HISS+SOC predicts that a two-dimensional structure of monoclinic Tl2HfSe3 (P2_1/m) (2-layer) has an electron affinity χ of 3.27 eV.

HSE06 predicts that a lead dopant on a lithium site (site 1 of 2) in Föppl-structure LiO (1 out of 36) (remark: doubtful: it includes the strain energy of another functional's geometry) has a ΔE_sub of 6.80 eV.

r²SCAN predicts that a two-dimensional structure of rhombohedral PtSe2 (R-3m) (thickness 1 layer) (remark: doubtful: it includes the strain energy of another functional's geometry) has a formation energy from the elements of -0.44 eV per atom.

r²SCAN gives a (001)-oriented slab of Ti5Ru6As (slab thickness of about 13 Å, indexed in the ordered cell, Ti atoms nearest the surface replaced with V) (remark: doubtful) a vacuum work function of 4.62 eV.

PBEsol gives an orthorhombic ScAlGe(100) slab (Cmcm) (5.9 Å thick film) (remark: doubtful) an electronic density of states near the Fermi level (within about 0.2 eV) of 0.603 states/eV per atom.

PBEsol predicts that a neutral Al-on-Si antisite (4-fold site) in Y2Ni4AlSi3 (P-4m2) (30-atom cell) has an electronic density of states near the Fermi level (within about 0.4 eV) of 0.638 states/eV per atom.

PBEsol gives cubic Co (Fm-3m) a lattice parameter a of 3.470 angstrom. Measurements on it find a = 3.552 Å (α, fcc, phase stable above 400 C).

r²SCAN+SOC predicts that LiW15 (Cmmm) (middle pair) has an electronic density of states near the Fermi level (within about 0.4 eV) of 0.418 states/eV per atom.

r²SCAN gives Cl substituting for Se in Cu2ZnSnSe4 (I-42m) (1 in 16) (remark: doubtful) a ΔE_sub of 0.17 eV.

r²SCAN predicts that a tungsten dopant on a zirconium site (site 2 of 2) in rhombohedral LaZr4Se8 (R-3m) (1 out of 16) has a ΔE_sub of 4.26 eV.

HISS predicts that a tetragonal RuPt8(110) slab (I4/mmm) (11.7 Å thick film) has an electronic density of states near the Fermi level (within about 0.2 eV) of 0.834 states/eV per atom.

HSE06 gives a rhombohedral Co3Sn4(10-11) slab (R-3m) (10.3 Å thick film) a computed E_gap of 0.00 eV.

r²SCAN+D3(BJ)-ATM gives a copper dopant on a silver site in orthorhombic SrAg2Al5 (Immm) (1 out of 8) an electronic density of states near the Fermi level (within about 0.4 eV) of 0.267 states/eV per atom.

LDA predicts that tetragonal MgCd4Se5 (I-4) has an electron band mass of 0.07 m₀.

HSE06 predicts that rhombohedral P4N3Cl11 (R3) has a computed maximum gap around the Fermi energy of 4.020 eV and a computed energy separation between the highest filled and lowest empty states of 4.020 eV.

optB88-vdW gives a neutral missing barium atom in tetragonal BaCu2Sb2 (P4/nmm) (relative to the pure elements, supercell of 30 atoms) (remark: doubtful: it includes the strain energy of another functional's geometry) a ΔEf of 3.47 eV.

r²SCAN predicts that an arsenic dopant on a germanium site in orthorhombic IrRhGe4 (Fddd) (1 out of 16) has an electronic density of states near the Fermi level (within about 0.4 eV) of 0.344 states/eV per atom.

PET-MAD-S 1.6 (machine-learned potential) gives Mg3La3Cu3As5P (P31m) a formation energy from the elements of -1.01 eV per atom.

HSE06 predicts that a tetragonal BaAg4As2(001) slab (P4_2/mnm) (8.6 Å thick film) has an electronic density of states near the Fermi level (within about 0.2 eV) of 0.191 states/eV per atom.

HSE06 gives Hf2Pt (Fd-3m) (remark: doubtful: it includes the strain energy of another functional's geometry) a formation energy from the elements of -0.92 eV per atom.

HSE06 predicts that Ca4MgTe5 (R-3m) has a computed E_gap of 2.32 eV.

AM05 predicts that the (11-20) surface of Pt2SnBi (P-6m2) (4.2 Å film) (remark: doubtful) has an electronic density of states near the Fermi level (within about 0.2 eV) of 0.321 states/eV per atom.

PBEsol predicts that Sc substituting for Ir in Ba2IrO4 (I4/mmm) (1 in 5) has an electronic density of states near the Fermi level (within about 0.4 eV) of 0.406 states/eV per atom.

r²SCAN predicts that a hexagonal Ba3AlN3(11-20) slab (P6_3/m) (8.0 Å thick film) has a mean NN distance of 2.107 angstrom, a vertical distance between the film's topmost and bottommost nuclei of 8.284 angstrom and a shortest interatomic distance d_min of 1.805 angstrom.